Calculated properties

InGaAl4P6 (space group P1) by HSE06 hybrid DFT -> mean distance from Ga to its 4 nearest neighbours 2.386 Å